Calculated properties

Calculations on tetragonal V₅Sb₄ in I4/m, tetragonal with DFT (r2SCAN) yield a magnetic moment of 0.64 μB per atom. With G0W0 from r2SCAN, we obtain for monoclinic Sr₂PI₂ in C2/m, monoclinic (start: r²SCAN) a G0W0-corrected r2SCAN minimum direct band gap of 2.43 eV and an offset of the smallest direct gap above the band gap in G0W0 starting from r2SCAN of 0.04 eV. Calculations on tetragonal ordered Cs₀.₅Li₀.₅HgBr₃ in I4/mcm, tetragonal with r2SCAN+rVV10 yield a rigidity modulus of 3 GPa and a Young's modulus of 8 GPa. With r2SCAN+D4, we obtain for orthorhombic (C₂N₂)(Cl₂) in Immm, orthorhombic a formation energy of 0.46 eV per atom. With the learned potential PET-MAD, at its own relaxed structure and not DFT's, we obtain for orthorhombic K₂CuAuS₄ in Amm2, orthorhombic a MLIP-relaxed volume of 30.31 Å³/atom, a ML-potential energy of formation for structures optimised with the same potential of -0.645 eV per atom and a MLIP energy above competing phases (MLIP-relaxed structures) of 83 meV/atom. As measured, Te (amorphous) has a formation enthalpy of 2.7 kcal/mol, or 0.117 eV/atom (298 K, relative to crystalline Te). Calculations on tetragonal tellurium in I4/mmm, tetragonal with DFT-PBE yield a formation energy of 0.07 eV per atom. Calculations on tetragonal RbNi(CN)₂Br in I4/mmm, tetragonal with DFT (r2SCAN) yield a magnetic moment of 0.00 μB per atom. With r2SCAN+U, we obtain for CoAlF5 in Immm a cell volume per atom of 11.6 Å³/atom.